Calculated properties

Task: estimate the MACE-MPA-0 (machine-learned potential) result for As4Mg3Pd3 in P-43m.
Answer: lowest zone-centre optic mode frequency (negative when imaginary) 14.60 1/cm